DFT results

compound; symmetry; case; functional; remark; result
amorphous oxide with a metal composition of In:Ga:Zn = 3:2:1; -; O atom (bonded to 3 In and 1 Ga at 1.94 to 2.28 Å), defect-free, quenched sample 2; LAK on r²SCAN geometries; "such values missed their lab check; a learned potential made the glass"; ¹⁷O C_Q -2.45 MHz
gallium(III) nitride; P6_3mc; ordered alloy formed by replacing 1 out of every 4 Ga atoms with Sc, wurtzite structure, neutral Ga3ScN4 cell of symmetry P3m1, Sc fills whole (0001) planes, in tension along [0001], other stresses relaxed; r2SCAN; "not checked against measurements; earlier instabilities weren't tested"; "ideal tensile strength σ_ideal at the first Cauchy stress maximum 30.5 GPa; engineering strain at the peak of the tensile stress–strain curve 15 %; solute-induced relative change in the host's ideal strength in tension -11.8 %"
the gas-phase reaction V(nPr)4 → VH(nPr)3 + propene; -; -; r²SCAN-D4//PBE0-D3(BJ); not checked against measurements; reaction enthalpy at 298 K 128.6 kJ mol⁻¹
H2 adsorbed on bare monoclinic HfO2(-111); -; coverage 0.76 per nm², intact; RPBE-D3//r²SCAN+rVV10; -; adsorption energy (negative if bound) -0.12 eV
bimolecular gas-phase abstraction step Br + SiH3CH3 → SiH2CH3 + HBr; -; -; collision-limit rate theory on ωB97M-V//ωB97X-D3(BJ); no saddle was found, and the real rate may be far lower; "upper bound on log10(reaction probability per collision) at 100 °C (high-pressure limit) -2.7; upper bound on log10(reaction probability per collision) at 200 °C (high-pressure limit) -1.8; upper bound on log10(reaction probability per collision) at 300 °C (high-pressure limit) -1.1; upper bound on log10(reaction probability per collision) at 400 °C (high-pressure limit) -0.7"
gas-phase DEA reaction RuCl2Br + e⁻ → RuClBr + Cl⁻; -; -; r²SCAN-D4//ωB97X-D3(BJ); not checked against measurements; 0 K thermochemical limit for the reaction -0.70 eV
uncoated TiN(100) substrate; -; ordered monolayer of the thiol C2H6S (R-SH → RS* + ½ H2, R = ethyl), 3.74 molecules per nm², 1 per cell; rev-vdW-DF2; not checked against measurements; "energy of reaction per attached molecule starting from the unfunctionalised substrate and the gas (negative if downhill) -1.24 eV; area-normalized reaction energy with respect to the uncoated substrate and the vapor (negative values favorable) -4.6 eV/nm²; work function of the surface without the monolayer 3.20 eV"
I loss from SiI3CH3* to give SiI2CH3* and I* on Si-terminated C49-TiSi2(021) (a axis shortest, b axis longest); -; -; rev-vdW-DF2; this method missed its lab check; "activation energy from the adsorbed reactant 0.04 eV; saddle-point energy with respect to the gaseous reactant -0.55 eV"
otherwise clean GaAs(001)-c(4×4)α; -; "reaction C2H5* → H* + C2H4(g) (β-hydride elimination; the group's β H atom goes to a surface Ga atom that is two bonds from its site) at the two atoms of one dimer (Ga-C2H5 and bare As), the dimer is the middle one of its block, 1.28 nm² cell"; transition-state theory on RPBE//r²SCAN+rVV10; "not checked against measurements; a lower path may exist; the products lie above the transition state"; "log10(k/s⁻¹) at 400 °C 1.5; log10(k/s⁻¹) at 550 °C 3.6; log10(k/s⁻¹) at 700 °C 5.1"
amorphous oxide with a metal composition of In:Ga:Zn = 4:1:1; -; In atom (bonded to 5 O at 2.04 to 2.47 Å), defect-free, quenched sample 2; LAK on r²SCAN geometries; "such values missed their lab check, which had only other elements; a learned potential made the glass"; C_Q(¹¹⁵In) 261 MHz
beta-trisilicon tetranitride; -; Mn_Si center, charge -2, 5 unpaired electrons, no free-carrier scattering, averaged over directions; HSE06 (partly with r²SCAN force constants) + T-matrix and Boltzmann transport; "the same calculation in r2SCAN missed its lab check on dopants that give free carriers; the defect's scattering is probably a little low; leaves out scattering by the defect's spin or reorientation; may not be converged in the phonon mesh; this method makes the pure crystal's conductivity far too high; a defect's relative effect may be much too large"; "defect concentration for a 10% reduction in lattice thermal conductivity at 300 K 2.8e+18 per cm³; defect concentration for a 50% reduction in lattice thermal conductivity at 300 K 4.2e+19 per cm³"
FE PbTiO3 (tetragonal, P4mm, (001) orientation) between the Ru-terminated faces of two RuAl(001) electrodes shorted together; -; 17 cation planes thick, ending in PbO, CsCl-type RuAl strained to fit the film, abrupt single-domain model, planes counted from the interface that the polarization points away from; r²SCAN+rVV10; "not checked against measurements; the electrode is strained by up to 8.0%"; "out-of-plane polar displacement of cations relative to anions in cation layer 7 0.50 angstrom; out-of-plane polar displacement of cations relative to anions in cation layer 8 0.36 angstrom; out-of-plane polar displacement of cations relative to anions in cation layer 9 0.50 angstrom; out-of-plane polar displacement of cations relative to anions in cation layer 10 0.36 angstrom; out-of-plane polar displacement of cations relative to anions in cation layer 11 0.50 angstrom; out-of-plane polar displacement of cations relative to anions in cation layer 12 0.36 angstrom"
N1 W1; Pm-3m, cubic; Au-for-N substitution; RPBE on r²SCAN geometries; not checked against measurements; solution energy of Au relative to bulk Au and N2 4.89 eV
Ta3B4; Immm; r2SCAN structure, axes a < b < c; r²SCAN+SOC + Boltzmann transport with a constant relaxation time; "the same calculation in r2SCAN missed its lab check on Hall coefficients for a constant mean free path; a component's sign depends on the scattering that is assumed"; "ordinary low-field Hall coefficient R_H for B ∥ a at 295 K (negative for electrons) -3.39 ×10⁻¹⁰ m³/C; ordinary R_H at 295 K (H ∥ b, low-field limit, negative if electron-like) -0.627 ×10⁻¹⁰ m³/C; ordinary part of the weak-field Hall coefficient at 295 K for H//c (R_H < 0 if electron-like) -1.78 ×10⁻¹⁰ m³/C; direction-averaged initial slope dρ_H/dB of the ordinary Hall resistivity at 295 K (negative if electron-like) -1.93 ×10⁻¹⁰ m³/C"
gaseous ZnEt(tBu)⁻; -; doublet, anion of: (tert-butyl)(ethyl)zinc; ωB97X-D3(BJ); the ion is at best metastable; "minimum Zn–C distance between central atom and ligand 2.035 angstrom; largest Zn–C separation between centre and ligand 2.060 angstrom; angle between two Zn–C bonds 126 °"
rhombohedral IGZO; R3m; Si_Ga center, ordered model, charge +1, no free-carrier scattering, averaged over directions; PBEsol (partly with r²SCAN force constants) + T-matrix and Boltzmann transport; "the same calculation in r2SCAN missed its lab check on dopants that give free carriers; the defect's scattering is probably a little low; the real, disordered material conducts heat much less well"; defect concentration for a 10% reduction in lattice thermal conductivity at 300 K 2.3e+20 per cm³